DFT results

crystal, symmetry, system, functional, remark, result
(10-10)-oriented Au1 In2 Ni1 surface, P-3m1, -, the study of adsorption in HSE06 (starting from r2SCAN's structures), -, DFT-HSE06 adsorption energy of atomic hydrogen -0.249 eV; ΔE_ads(CO) at the HSE06 level -0.96 eV; atomic hydrogen adsorption energy minus CO adsorption energy with the HSE06 hybrid functional 0.71 eV
Na1 Rb1 S1, P4/nmm, -, HSE, -, calculated E_gap 3.47 eV
LiHC2O2, P-1, boron incorporated on the carbon sublattice (B_C), "the study of a defect (r2SCAN+rVV10, against HSE06's band edges)", -, "E_form (mid-gap Fermi level, growth conditions favoring the defect) 2.51 eV"
TiMnSi2, Pbam, (100) surface, r²SCAN, -, surface energy σ 2.01 J/m²
Cd1 Cu2 S3 Se1 Si1, Cm, -, HSE, -, calculated E_gap 2.11 eV
(102)-oriented O1 Sc1 Sn1 surface, P4/nmm, -, r²SCAN, -, WF 4.04 eV
(112)-oriented Al1 Lu2 Ni2 surface, Immm, no spin, DFT-LDA, -, WF 3.98 eV
β-Si3N4, -, indium incorporated on the silicon sublattice (In_Si), "the study of a defect (r2SCAN, along one configuration coordinate)", -, defect emission linewidth (FWHM) at room temperature 0.64 eV; HR factor of the defect 8.8
C1 N3 Ti8, C2/m, -, r²SCAN, the magnetic order is undecided, largest atom-resolved magnetic moment 0.15 μB; saturation magnetization 0.18 T; absolute value of the spin polarization at EF 0.00 %; energy by which FM order is favored over the best competing order 3 meV per magnetic atom
(100)-oriented Cd1 Cu1 In4 surface, P4/mcc, -, r²SCAN, "on (100), next to In", "r2SCAN CO2* dissociation barrier 1.62 eV; activation barrier Ea for dissociative adsorption of CO2(g) calculated with the r2SCAN functional 1.533 eV; ETS(CO2 dissociation, r²SCAN) 1.53 eV"
Ir1 Sc1 Si2, Pnma, -, r²SCAN, -, net magnetization 0.00 μB/atom
(001)-oriented B-site ordered inverse spinel NiFe2O4 surface, P4122, -, r²SCAN, "on (001), C next to Fe, H to Fe and O", "activation barrier Ea for dissociative adsorption of CH4(g) calculated with the r2SCAN functional 0.688 eV; r2SCAN CH4* dissociation barrier 0.83 eV; ETS(CH4 dissociation, r²SCAN) 0.69 eV"
Ga4 Ho1 Pd1, Cmcm, hydrogen interstitial (H_i), BEEF-vdW, 4f moments left out, binding energy of an extra hydrogen atom to the host lattice -0.75 eV; volume change on inserting one H atom 6.8 Å^3; M_tot(host cell + one H atom) − M_tot(host cell) 0.00 μB
(301)-oriented K2 Sn1 Te4 Zn1 surface, I-42m, -, r²SCAN, -, surface energy σ 0.29 J/m²
(01-12)-oriented Cu1 P1 Sn1 Te1 surface, R3m, -, r²SCAN, -, DFT-r2SCAN adsorption energy of atomic hydrogen -0.92 eV
(110)-oriented stannite CuZn2GaSe4 surface, I-42m, -, "band alignment (HSE06, as a correction to r2SCAN+rVV10)", -, "energy difference EC − E(H⁺/H₂) at pH 7 (HSE06, vacuum scale) 0.01 eV; HSE06 driving force for water oxidation at pH 7 0.61 eV; lower of the HER and OER driving forces at pH 7 for the most stable facet (HSE06) 0.01 eV"